Calculated properties

r2SCAN+rVV10 run on wurtzite Al0.67Sc0.33N(0001) film sandwiched between two Pt(111) electrodes under short-circuit boundary conditions, 8 cation planes thick, ordered alloy with zigzag chains of the rarer cation, fcc Pt strained to fit the film, abrupt single-domain model, polarized from bottom to top, with one added N atom in the layer of cation plane 7 from the bottom, one per 55 Å², neutral cell, planes counted from the interface that the polarization points away from (remark: not checked against measurements) finished: DOS(E_F) of cation plane 1 = 0.022 per eV per cation, DOS(E_F) of cation plane 2 = 0.0027 per eV per cation, DOS(E_F) of cation plane 3 = 0.00041 per eV per cation, DOS(E_F) of cation plane 4 = 0.0014 per eV per cation, DOS(E_F) of cation plane 5 = 0.0024 per eV per cation, DOS(E_F) of cation plane 6 = 0.027 per eV per cation
r2SCAN+rVV10 run on shorted MFM stack of RuAl(110)/o-Hf0.5Zr0.5O2(001) (Pca21)/RuAl(110), 8 cation planes thick, ordered alloy, CsCl-type RuAl strained to fit the film, abrupt single-domain model, polarization counted from cubic fluorite, with 1 O added for each outermost cation at its top interface, polarized toward the top interface, planes counted from the interface that the polarization points away from (remark: not checked against measurements) finished: DOS(E_F) of cation plane 1 = 0.066 per eV per cation, DOS(E_F) of cation plane 2 = 0.0036 per eV per cation, DOS(E_F) of cation plane 3 = 0.00028 per eV per cation, DOS(E_F) of cation plane 4 = 2e-05 per eV per cation, DOS(E_F) of cation plane 5 = 1.5e-05 per eV per cation, DOS(E_F) of cation plane 6 = 0.00020 per eV per cation